Calculated properties

## Sr2CaTi2O7 (I4mm, tetragonal), +2.25% biaxial strain in the (100) plane, other dimensions held
PET-MAD-S 1.6 (machine-learned potential) results
E_strained − E_unstrained: 13.61 meV/atom
⟨σ∥⟩ (tension positive): 7.211 GPa

## BiAl3O6 (R3, rhombohedral)
BLYP results
E_f: -2.52 eV per atom

## Cs2SnGeBr6 (P4/mmm, tetragonal), +1.5% shear strain between [100] and [001]
PBEsol results
average nearest-neighbor distance: 3.011 angstrom
minimum first-shell coordination distance d_min of Sn: 2.817 angstrom
longest Sn bond length in the first coordination shell: 2.898 angstrom

## CsSrI3 (Cm, monoclinic)
LDA results
remark: doubtful
hole conductivity effective mass (directional harmonic mean): 1.162 mₑ

## NbMoCo4 (F-43m, cubic)
PBEsol results
volume: 11.9 Å3/atom

## TiBr3, sheet, -1.5% biaxial strain in its plane
MS2 results
remark: doubtful: the run may have ended in a false, metastable or unconverged electronic or spin state
electron work function: 5.07 eV

## LaGeGa (I-4m2, tetragonal), on the lattice of LaGeSi
PBE results
average nearest-neighbor distance: 2.748 angstrom
⟨d⟩ from the Ga site to its 3 NNs: 2.488 angstrom

## Zn2HfGeO6 (R3, rhombohedral)
MACE-MPA-0 (machine-learned potential) results
E_f: -2.22 eV per atom

## Fe2PtNi (Pmmm, orthorhombic), +1.6% biaxial strain in the (010) plane
PBEsol results
calculated E_gap: 0.00 eV

## Cu4InBi (P-6m2, hexagonal)
PET-OMat-S (machine-learned potential) results
E_f: 0.24 eV per atom

## SnTi3S8 (P-4, tetragonal)
BLYP results
remark: doubtful: it relaxed to a cell whose proportions differ from the given one's by over 8%
average electron effective mass: 2.66 mₑ

## Sr2ZrHfO6 (Amm2, orthorhombic)
MACE-MPA-0+D3(BJ) (machine-learned potential) results
E_f: -3.52 eV per atom